Cs3RbCd2H8 (P-3m1) was studied in r2SCAN, where its energy above the convex hull equals 23 meV/atom, its cohesive energy equals 1.92 eV/atom and its theoretical density equals 3.61 g/cm³.